Computed values

YPt8 [I4/mmm], neutral Pt vacancy, Pt-rich; DFT (r2SCAN); formation energy 0.56 eV
CdSc4Hf(AsO4)6 [C2], neutral O vacancy, O-rich; DFT (r2SCAN); formation energy 2.28 eV
Ag₂₁BCu₃O₃₂Si₇ [R3], neutral O-site vacancy (VO), under oxygen-rich conditions; DFT (r2SCAN); formation energy 0.12 eV
C₂InZr₄ [P6₃/mmc], neutral C-site vacancy (VC), under carbon-rich conditions; DFT (r2SCAN); formation energy 3.38 eV
CNbV [P3m1], neutral C-site vacancy (v_C), under carbon-rich conditions; DFT (r2SCAN); formation energy 2.90 eV
Lu5Co6Ni5 [R-3m], neutral Ni vacancy, Ni-rich; DFT (r2SCAN); formation energy 2.23 eV
Ba₈CoFe₃S₁₆ [Pm], neutral S-site vacancy (VS), under sulfur-rich conditions; r2SCAN+rVV10; formation energy 0.35 eV
As₂Cd₂Li₄S [P3̄m1], neutral S-site vacancy (VS), under sulfur-rich conditions; r2SCAN+rVV10; formation energy 5.02 eV
InRhTm₄ [F4̄3m], neutral In-site vacancy (VIn), under indium-rich conditions; DFT (r2SCAN); formation energy 2.64 eV
Ba2CdAs2 [Cmc21], neutral Cd vacancy, Cd-rich; DFT (r2SCAN); formation energy 2.13 eV
Ca₂Ir₂Sn [C2/c], neutral Ca-site vacancy (VCa), under calcium-rich conditions; DFT (r2SCAN); formation energy 3.52 eV
Li₅NaO₂₄SbV₅Zn₆ [P1], neutral O-site vacancy (v_O), under oxygen-rich conditions; DFT (PBEsol); formation energy 2.01 eV
LaPd₃Se₄ [Pm3̄n], neutral Se-site vacancy (VSe), under selenium-rich conditions; DFT (r2SCAN); formation energy 2.61 eV
Cs₄Cu₂Ga₂Li₄S₃Se₅ [P1], neutral Ga-site vacancy (VGa), under gallium-rich conditions; DFT (r2SCAN); formation energy 3.58 eV
HfZrN2 [P63/mmc], neutral N vacancy, N-rich; DFT (r2SCAN); formation energy 3.81 eV
Hf4ZrN5 [I4/m], neutral N vacancy, N-rich; DFT (r2SCAN); formation energy 3.26 eV